DFT results

| Crystal | Symmetry | System | Functional | Remark | Electron effective mass m* [m0] |
|---|---|---|---|---|---|
| monoclinic BiSbSTeSe | No. 8 | - | optB86b-vdW | - | 0.31 |
| SrSc2HfO6 | P-3m1 | - | PBEsol | - | 1.06 |
| beta-SrCN2 | R-3m | at 8 GPa | TPSS | - | 0.57 |
| rhombohedral KNaSn2Cl6 | No. 146 | - | SG4 | - | 0.96 |
| monoclinic Te2AsPSe | No. 12 | - | LDA | doubtful: the gap is so narrow that the bands may be inverted | 0.09 |
| monoclinic Sr6Te3S2Se | No. 5 | - | optB88-vdW | doubtful | 0.36 |
| trigonal CaBi2O6 | No. 162 | - | mBJ | - | 0.56 |
| tetragonal Tl2MnCl5Br | No. 107 | - | r2SCAN+rVV10 | - | 0.66 |